Calculated properties

At the r2SCAN+SOC level, C2Hf3N5Nb4 (No. 8) shows a density of electronic states g(E) within roughly 0.4 eV on either side of the Fermi level of 0.317 states/eV per atom.
According to r²SCAN, Se on the N site in CCrMo2N2 (No. 187) (site fraction 1/8) has a density of electronic states g(E) within roughly 0.4 eV on either side of the Fermi level of 0.316 states/eV per atom, an electron spin polarization in an energy window around E_F of 42.04 %, a net spin magnetisation per cell of 9.516 μ_B and a highest spin moment of any atom of 2.927 μ_B.
According to OFR2, pentaniobium trisilicide (No. 69) has a density of electronic states g(E) within roughly 0.4 eV on either side of the Fermi level of 0.420 states/eV per atom.
According to r²SCAN, Ca2IrCuN (calcium iridium copper nitride) (No. 123) has a density of electronic states g(E) within roughly 0.4 eV on either side of the Fermi level of 0.350 states/eV per atom.
According to r2SCAN+SOC, SrZn4Si3 (strontium zinc silicide) (No. 123) has a density of electronic states g(E) within roughly 0.4 eV on either side of the Fermi level of 0.200 states/eV per atom.
According to DFT-LDA, Ag on the Cu site in Ir-Cu compound IrCu2 (No. 164) (site fraction 1/18) has a density of electronic states g(E) within roughly 0.4 eV on either side of the Fermi level of 0.678 states/eV per atom.
According to GGA-PBEsol, the Nb-Mn-Al compound Nb2Mn3Al (No. 194) has a density of electronic states g(E) within roughly 0.4 eV on either side of the Fermi level of 1.185 states/eV per atom, an electron spin polarization in an energy window around E_F of 37.96 %, a VRH shear modulus G of 60.56 GPa, a modulus of elasticity (Hill average) of 166.4 GPa, a C11 of 290.6 GPa and a C12 of 224.3 GPa.
According to OFR2, In2BiSe4 (indium bismuth selenide) (No. 74) has a density of electronic states g(E) within roughly 0.4 eV on either side of the Fermi level of 0.264 states/eV per atom.
At the AM05 level, Fe on the Au site in Nb-Au compound Nb3Au2 (No. 139) (site fraction 1/10) shows a density of electronic states g(E) within roughly 0.4 eV on either side of the Fermi level of 0.743 states/eV per atom, an electron spin polarization in an energy window around E_F of -7.50 %, a net spin magnetisation per cell of 1.77 μ_B and a highest spin moment of any atom of 1.822 μ_B.
At the r²SCAN level, a neutral S interstitial in Y2SiS (I41/amd) (32-atom cell) shows a density of electronic states g(E) within roughly 0.4 eV on either side of the Fermi level of 0.208 states/eV per atom.
According to GGA-PBEsol, Pb on the Al site (8-fold site) in Ru-Rh-Al compound RuRh2Al3 (No. 123) (site fraction 1/12) has a density of electronic states g(E) within roughly 0.4 eV on either side of the Fermi level of 0.297 states/eV per atom.
According to r²SCAN, ScHf3Ir12 (P4/mmm) has a density of electronic states g(E) within roughly 0.4 eV on either side of the Fermi level of 0.793 states/eV per atom.
At the mBEEF level, Ir on the Al site in B2 cobalt aluminide (site fraction 1/16) shows a density of electronic states g(E) within roughly 0.4 eV on either side of the Fermi level of 0.592 states/eV per atom.
According to r2SCAN+rVV10, Pd on the Cu site (site 1 of 3) in Au-Cu-Sn compound AuCu6Sn5 (No. 187) (site fraction 1/18) has a density of electronic states g(E) within roughly 0.4 eV on either side of the Fermi level of 0.335 states/eV per atom.
At the r²SCAN level, Cu on the Ir site (6-fold site) in Mn4Ir7Ge6 (manganese iridium germanide) (No. 229) (site fraction 1/14) (remark: not the ground state) shows a density of electronic states g(E) within roughly 0.4 eV on either side of the Fermi level of 0.413 states/eV per atom, an electron spin polarization in an energy window around E_F of 5.17 %, a net spin magnetisation per cell of 37.57 μ_B and a highest spin moment of any atom of 4.293 μ_B.
At the HSE level, the Zr-Pt-Cu compound Zr4PtCu (No. 123) shows a density of electronic states g(E) within roughly 0.4 eV on either side of the Fermi level of 0.535 states/eV per atom.
At the r2SCAN+SOC level, a neutral native Y interstitial in Y2Pd4ZnSi3 (yttrium palladium zinc silicide) (No. 115) (simulation box of 30 atoms) shows a density of electronic states g(E) within roughly 0.4 eV on either side of the Fermi level of 0.416 states/eV per atom.
According to GGA-PBEsol, S on the N site in CMn6N2 (No. 162) (site fraction 1/6) has a density of electronic states g(E) within roughly 0.4 eV on either side of the Fermi level of 0.892 states/eV per atom, an electron spin polarization in an energy window around E_F of 12.23 %, a net spin magnetisation per cell of 32.12 μ_B and a highest spin moment of any atom of 1.845 μ_B.
At the optB88-vdW level, Y on the Sr site (17-fold site) in Sr-Mg-In compound Sr3Mg3In8 (No. 71) (16.7% Y substitution) shows a density of electronic states g(E) within roughly 0.4 eV on either side of the Fermi level of 0.378 states/eV per atom.
At the HSE level, Ge on the Si site in anticotunnite magnesium silicide (site fraction 1/16) shows a density of electronic states g(E) within roughly 0.4 eV on either side of the Fermi level of 0.139 states/eV per atom.
At the GGA-PBEsol level, MgNb17C9 (magnesium niobium carbide) (No. 8) shows a density of electronic states g(E) within roughly 0.4 eV on either side of the Fermi level of 0.512 states/eV per atom.
According to r2SCAN+SOC, neutral antisite Ga on the Al sublattice in Zr-Ga-Al compound ZrGaAl2 (No. 139) (simulation box of 36 atoms) has a density of electronic states g(E) within roughly 0.4 eV on either side of the Fermi level of 0.303 states/eV per atom.
At the GGA-PBEsol level, a neutral O vacancy (next to 2 Zr) in Ba3ScZr2O9 (barium scandium zirconium oxide) (No. 164) (simulation box of 30 atoms) shows a density of electronic states g(E) within roughly 0.4 eV on either side of the Fermi level of 0.000 states/eV per atom.
According to GGA-PBEsol, Mn substituting for Cr in CrCuAl2 (P4/mmm) (1 in 8) has a density of electronic states g(E) within roughly 0.4 eV on either side of the Fermi level of 0.546 states/eV per atom, an electron spin polarization in an energy window around E_F of 7.57 % and a highest spin moment of any atom of 2.063 μ_B.